Simulation summary

We ran PBEsol+DMFT on TiWO4 (#119) and found that its largest long-lived d-shell local moment in the paramagnetic state is 0.051 μ_B and its maximum instantaneous local moment of a d shell is 1.241 μ_B.

We ran DFT-PBEsol on Zn2RhIr2Y3Mg (#38) and found that its lowest ω_opt(Γ) (< 0 if imaginary) is 86.99 cm^-1.

When the (100) NbTlNa2O4 surface (#121) (8.8 Å thick) is calculated with DFT-HSE06, the IP is 6.81 eV.

We ran DFT-r2SCAN on O substituting for N (site 2 of 3) in Ti8Al2C3N3 (P3m1) (11.1% O) and found that its near-Fermi-level density of states (DOS, window half-width ≈ 0.4 eV) is 0.400 states/eV per atom.

We ran vdW-DF-C09 on the (110) surface of RbKMnF6 (F-43m) (8.8 Å film) and found that its net spin moment is 0.33 μ_B/atom.

We ran DFT-PBEsol on the (100) surface of Hg3Zn2Te5 (C2) (20.0 Å film) and found that its electron affinity (EA) is 4.54 eV.

We ran PBEsol+DMFT on sodium on the silicon site (NaSi) in B2 ruthenium monosilicide (1/16 substitution) and found that its largest long-lived d-shell local moment in the paramagnetic state is 0.064 μ_B and its maximum instantaneous local moment of a d shell is 1.395 μ_B.

When Cu6Ni6AgCo2 (#42) is calculated with MACE-MPA-0 (machine-learned potential), the transverse sound velocity vt of the polycrystalline aggregate is 2.668 km s⁻¹ and the θD^el is 390.5 K.